Computed values

## SnGeC6 [P-42m]
DFT-LDA results
me*: 0.53 m₀

## B2 ZrRu [Pm-3m]
DFT (PBE) results
elastic stiffness coefficient c44: 63.47 GPa
VRH Poisson's ratio: 0.309
longitudinal acoustic velocity (polycrystalline average): 5.630 km/s
transverse sound velocity vt of the polycrystalline aggregate: 2.960 km/s
elastic Debye temperature θD: 379.9 K